Simulation summary

DFT-r2SCAN gives a Zn atom (bonded to 4 O; 3.77 Å from the defect) at an O vacancy holding two H (charge +2; as one H on metal and a hydroxyl; the missing O was bonded to 4 Zn; nearest metals Zn at 1.9 Å, Zn at 1.9 Å, Zn at 2.0 Å, Zn at 2.0 Å and Ga at 3.6 Å) in amorphous oxide with a metal composition of In:Ga:Zn = 5:1:6 (remark: not checked against measurements; a learned potential made the glass; without the cell's charged background, about 0.2 eV higher per unit of positive charge; with the core hole its sign may differ) an initial-state contribution to the Zn 1s binding energy shift from the average over Zn atoms in the defect-free film of -0.28 eV and a Zn 1s binding energy shift in the initial-state approximation, relative to the same atom without the defect of -0.04 eV.
DFT-r2SCAN gives a Zn atom (bonded to 4 O; 3.36 Å from the defect) at interstitial H (charge +1; as a hydroxyl; nearest metals Ga at 2.2 Å, Ga at 2.4 Å, Zn at 2.5 Å, In at 3.0 Å and In at 3.0 Å) in amorphous oxide with a metal composition of In:Ga:Zn = 3:2:1 (remark: not checked against measurements; a learned potential made the glass; without the cell's charged background, about 0.2 eV higher per unit of positive charge; with the core hole its sign may differ) an initial-state contribution to the Zn 1s binding energy shift from the average over Zn atoms in the defect-free film of 0.25 eV and a Zn 1s binding energy shift in the initial-state approximation, relative to the same atom without the defect of 0.12 eV.
DFT-r2SCAN gives a Zn atom (bonded to 4 O; 3.64 Å from the defect) at an O vacancy holding one H (charge +1; as H on metal; the missing O was bonded to 4 Zn; nearest metals Zn at 1.9 Å, Zn at 2.0 Å, Zn at 2.1 Å, Zn at 3.1 Å and Zn at 3.1 Å) in amorphous InZnO_x (In/Zn = 1/5) (remark: not checked against measurements; a learned potential made the glass; without the cell's charged background, about 0.2 eV higher per unit of positive charge; with the core hole its sign may differ) an initial-state contribution to the Zn 1s binding energy shift from the average over Zn atoms in the defect-free film of -0.06 eV and a Zn 1s binding energy shift in the initial-state approximation, relative to the same atom without the defect of -0.10 eV.
DFT-r2SCAN gives a Zn atom (bonded to 4 O; to 5 O without the defect; 3.60 Å from the defect) at an O vacancy (charge 0; the missing O was bonded to 2 In and 2 Zn; nearest metals In at 1.9 Å, In at 1.9 Å, Zn at 2.2 Å, Zn at 2.3 Å and Ga at 3.4 Å) in amorphous InGaZnO4 (cooled at 3 K/ps) (remark: not checked against measurements; a learned potential made the glass; with the core hole its sign may differ) an initial-state contribution to the Zn 1s binding energy shift from the average over Zn atoms in the defect-free film of 0.26 eV and a Zn 1s binding energy shift in the initial-state approximation, relative to the same atom without the defect of 0.41 eV.
DFT-r2SCAN gives a Zn atom (neighbours O at 1.92, 1.94 and 2.08 Å; H at 1.59 Å; nearest metal Zn at 2.83 Å; 1.59 Å from the defect) at interstitial H (charge -1; as H on metal; nearest metals Zn at 1.6 Å, Zn at 1.8 Å, Ga at 3.1 Å, Ga at 3.1 Å and Zn at 3.3 Å) in amorphous GaZnO_x (Ga/Zn = 1/1) (remark: not checked against measurements; a learned potential made the glass; usually not the lowest form at this charge; without the cell's charged background, about 0.2 eV higher per unit of positive charge; with the core hole its sign may differ) an initial-state contribution to the Zn 1s binding energy shift from the average over Zn atoms in the defect-free film of 0.20 eV and a Zn 1s binding energy shift in the initial-state approximation, relative to the same atom without the defect of 0.10 eV.
DFT-r2SCAN gives a Zn atom (bonded to 4 O and 1 H; to 5 O without the defect; 1.80 Å from the defect) at an O vacancy holding one H (charge -1; as H on metal; the missing O was bonded to 1 In and 3 Zn; nearest metals Zn at 1.9 Å, Zn at 2.1 Å, Zn at 2.1 Å, In at 2.2 Å and Zn at 3.1 Å) in amorphous InZnO_x (In/Zn = 1/3) (remark: not checked against measurements; a learned potential made the glass; it may ionize in a larger cell; metals trap two of the electrons, and in HSE06 such forms are almost never as stable as charge +1; without the cell's charged background, about 0.2 eV higher per unit of positive charge; with the core hole its sign may differ) an initial-state contribution to the Zn 1s binding energy shift from the average over Zn atoms in the defect-free film of 0.64 eV and a Zn 1s binding energy shift in the initial-state approximation, relative to the same atom without the defect of 0.42 eV.
DFT-r2SCAN predicts that a Zn atom (bonded to 4 O; 3.75 Å from the defect) at an O vacancy (charge +2; the missing O was bonded to 2 In and 2 Zn; nearest metals In at 2.4 Å, In at 2.4 Å, Zn at 2.6 Å, Zn at 3.4 Å and Zn at 3.5 Å) in amorphous oxide with a metal composition of In:Ga:Zn = 2:1:3 (remark: not checked against measurements; a learned potential made the glass; without the cell's charged background, about 0.2 eV higher per unit of positive charge; with the core hole its sign may differ) has an initial-state contribution to the Zn 1s binding energy shift from the average over Zn atoms in the defect-free film of -0.08 eV and a Zn 1s binding energy shift in the initial-state approximation, relative to the same atom without the defect of 0.29 eV.
DFT-r2SCAN gives a Zn atom (bonded to 4 O; 2.71 Å from the defect) at an O vacancy (charge +2; the missing O was bonded to 5 Zn; nearest metals Zn at 2.3 Å, Zn at 2.3 Å, Zn at 2.4 Å, Zn at 2.6 Å and Zn at 2.7 Å) in amorphous GaZnO_x (Ga/Zn = 1/5) (remark: not checked against measurements; a learned potential made the glass; includes a lasting rearrangement of the glass; without the cell's charged background, about 0.2 eV higher per unit of positive charge; with the core hole its sign may differ) an initial-state contribution to the Zn 1s binding energy shift from the average over Zn atoms in the defect-free film of 0.69 eV and a Zn 1s binding energy shift in the initial-state approximation, relative to the same atom without the defect of 0.28 eV.
DFT-r2SCAN gives a Zn atom (bonded to 4 O; 3.00 Å from the defect) at an O vacancy with one H 2.3 Å away (charge -1; as H on metal; the missing O was bonded to 3 In and 1 Ga; the metals nearest to the vacant site are Ga at 1.8 Å, In at 2.1 Å, In at 2.3 Å, In at 2.7 Å and Zn at 3.0 Å) in amorphous oxide with a metal composition of In:Ga:Zn = 3:1:2 (remark: not checked against measurements; a learned potential made the glass; the structure isn't a minimum in HSE06; it may ionize in a larger cell; metals trap two of the electrons, and in HSE06 such forms are almost never as stable as charge +1; without the cell's charged background, about 0.2 eV higher per unit of positive charge; with the core hole its sign may differ) an initial-state contribution to the Zn 1s binding energy shift from the average over Zn atoms in the defect-free film of 0.16 eV and a Zn 1s binding energy shift in the initial-state approximation, relative to the same atom without the defect of 0.01 eV.
DFT-r2SCAN gives a Zn atom (bonded to 4 O; 2.75 Å from the defect) at an O vacancy with one H 3.5 Å away (charge -1; as H on metal; the missing O was bonded to 1 In and 2 Ga; the metals nearest to the vacant site are In at 1.5 Å, Ga at 1.7 Å, In at 2.6 Å, Ga at 2.9 Å and Ga at 3.2 Å) in amorphous oxide with a metal composition of In:Ga:Zn = 1:2:1 (remark: not checked against measurements; a learned potential made the glass; metals trap two of the electrons, and in HSE06 such forms are almost never as stable as charge +1; without the cell's charged background, about 0.2 eV higher per unit of positive charge; with the core hole its sign may differ) an initial-state contribution to the Zn 1s binding energy shift from the average over Zn atoms in the defect-free film of -0.04 eV and a Zn 1s binding energy shift in the initial-state approximation, relative to the same atom without the defect of -0.06 eV.
DFT-r2SCAN gives a Zn atom (bonded to 4 O; 3.49 Å from the defect) at an O vacancy with one H 4.2 Å away (charge -1; as H on metal; the missing O was bonded to 1 In and 3 Zn; the metals nearest to the vacant site are Ga at 1.5 Å, In at 1.8 Å, Zn at 2.5 Å, Zn at 2.6 Å and Zn at 3.3 Å) in amorphous oxide with a metal composition of In:Ga:Zn = 1:1:4 (remark: not checked against measurements; a learned potential made the glass; metals trap two of the electrons, and in HSE06 such forms are almost never as stable as charge +1; without the cell's charged background, about 0.2 eV higher per unit of positive charge; with the core hole its sign may differ) an initial-state contribution to the Zn 1s binding energy shift from the average over Zn atoms in the defect-free film of 0.15 eV and a Zn 1s binding energy shift in the initial-state approximation, relative to the same atom without the defect of 0.00 eV.
DFT-r2SCAN gives a Zn atom (bonded to 3 O; to 4 O without the defect; 1.72 Å from the defect) at an O vacancy with one H 2.9 Å away (charge -1; as H on metal; the missing O was bonded to 1 Ga and 3 Zn; the metals nearest to the vacant site are Zn at 1.7 Å, Ga at 1.7 Å, Zn at 1.7 Å, Zn at 2.6 Å and Zn at 2.9 Å) in amorphous oxide with a metal composition of In:Ga:Zn = 1:3:6 (remark: not checked against measurements; a learned potential made the glass; metals trap two of the electrons, and in HSE06 such forms are almost never as stable as charge +1; without the cell's charged background, about 0.2 eV higher per unit of positive charge; with the core hole its sign may differ) an initial-state contribution to the Zn 1s binding energy shift from the average over Zn atoms in the defect-free film of 0.84 eV and a Zn 1s binding energy shift in the initial-state approximation, relative to the same atom without the defect of 0.74 eV.
DFT-r2SCAN predicts that a Zn atom (with a share of the trapped electrons; neighbours O at 2.03, 2.09 and 2.11 Å; nearest metal Zn at 2.42 Å; 4.84 Å from the defect) at an O vacancy holding one H (charge -1; as H on metal; the missing O was bonded to 3 In and 2 Zn; nearest metals In at 1.8 Å, Zn at 2.1 Å, In at 2.3 Å, In at 2.8 Å and Zn at 2.9 Å) in amorphous In-Zn oxide (In:Zn = 1:2) (remark: not checked against measurements; a learned potential made the glass; it may ionize in a larger cell; metals trap two of the electrons, and in HSE06 such forms are almost never as stable as charge +1; without the cell's charged background, about 0.2 eV higher per unit of positive charge; with the core hole its sign may differ) has an initial-state contribution to the Zn 1s binding energy shift from the average over Zn atoms in the defect-free film of 0.79 eV and a Zn 1s binding energy shift in the initial-state approximation, relative to the same atom without the defect of 0.36 eV.
DFT-r2SCAN predicts that a Zn atom (bonded to 4 O; 2.52 Å from the defect) at an O vacancy with one H 2.9 Å away (charge -1; as H on metal; the missing O was bonded to 2 In, 1 Ga and 1 Zn; the metals nearest to the vacant site are Ga at 1.6 Å, In at 1.9 Å, Zn at 2.3 Å, In at 2.3 Å and Zn at 3.0 Å) in amorphous oxide with a metal composition of In:Ga:Zn = 2:1:1 (remark: not checked against measurements; a learned potential made the glass; it may ionize in a larger cell; metals trap two of the electrons, and in HSE06 such forms are almost never as stable as charge +1; without the cell's charged background, about 0.2 eV higher per unit of positive charge; with the core hole its sign may differ) has an initial-state contribution to the Zn 1s binding energy shift from the average over Zn atoms in the defect-free film of -0.07 eV and a Zn 1s binding energy shift in the initial-state approximation, relative to the same atom without the defect of 0.06 eV.
DFT-r2SCAN gives a Zn atom (bonded to 4 O; to 5 O without the defect; 2.41 Å from the defect) at an O vacancy holding two H (charge +2; as one H on metal and a hydroxyl; the missing O was bonded to 3 In and 1 Zn; nearest metals In at 2.1 Å, In at 2.1 Å, In at 2.6 Å, Zn at 2.9 Å and In at 3.2 Å) in amorphous InZnO_x (In/Zn = 2/1) (remark: not checked against measurements; a learned potential made the glass; without the cell's charged background, about 0.2 eV higher per unit of positive charge; with the core hole its sign may differ) an initial-state contribution to the Zn 1s binding energy shift from the average over Zn atoms in the defect-free film of 0.16 eV and a Zn 1s binding energy shift in the initial-state approximation, relative to the same atom without the defect of 0.41 eV.
DFT-r2SCAN predicts that a Zn atom (bonded to 4 O; 2.69 Å from the defect) at an O vacancy (charge +2; the missing O was bonded to 2 In and 2 Zn; nearest metals In at 2.4 Å, In at 2.7 Å, Zn at 2.7 Å, Zn at 2.7 Å and Zn at 2.7 Å) in amorphous InZnO_x (In/Zn = 1/1) (remark: not checked against measurements; a learned potential made the glass; without the cell's charged background, about 0.2 eV higher per unit of positive charge; with the core hole its sign may differ) has an initial-state contribution to the Zn 1s binding energy shift from the average over Zn atoms in the defect-free film of 0.34 eV and a Zn 1s binding energy shift in the initial-state approximation, relative to the same atom without the defect of 0.24 eV.